compound & case & theory & remark & ¹¹⁵In NQCC (C_Q) [MHz] & quadrupole asymmetry parameter η \\
\hline
amorphous InGaZnO4 (cooled at 270 K/ps) & In atom (bonded to 5 O and 1 H; to 6 O without the defect; 1.93 Å from the defect) at an O vacancy holding one H (charge -1; as H on metal; the missing O was bonded to 1 In, 1 Ga and 1 Zn; nearest metals Zn at 1.6 Å, In at 2.0 Å, Ga at 2.5 Å, Zn at 3.1 Å and Zn at 3.5 Å) & DFT (r2SCAN) & such values missed their lab check, which had only other elements; a learned potential made the glass; it may ionize in a larger cell; metals trap two of the electrons, and in HSE06 such forms are almost never as stable as charge +1; includes a lasting rearrangement of the glass & 191 & 0.64 \\